Rb2Mg2S3 [C2/m, No. 12] / DFT (r2SCAN) / lattice thermal conductivity along a at 300 K by the Boltzmann equation in r2SCAN 1.42 W/(m K) / lattice thermal conductivity along b at 300 K by the Boltzmann equation in r2SCAN 2.25 W/(m K) / lattice thermal conductivity along c at 300 K by the Boltzmann equation in r2SCAN 0.92 W/(m K) / free path beyond which half of the heat is carried at 300 K by the Boltzmann equation in r2SCAN 4.3 nm / mean lattice thermal conductivity with one isotope of each element at 300 K by the Boltzmann equation in r2SCAN 1.49 W/(m K) / share of the heat-carrying phonons' scattering that is by four-phonon collisions at 300 K by the Boltzmann equation in r2SCAN 21.8 %
Ca3Ge2P4 [P21/c, No. 14] / DD-r2SCANH with spin-orbit coupling / calculated band gap 1.46 eV